Computed values

At the r2SCAN+rVV10 level, (C₄H₄N₂)(C₆H₂O₄Cl₂) (space group P1̄) shows a CBM effective mass of 7.20 m0.
At the r2SCAN+rVV10 level, C8H15B9O2Ru (space group P21) shows a CBM effective mass of 3.60 m0.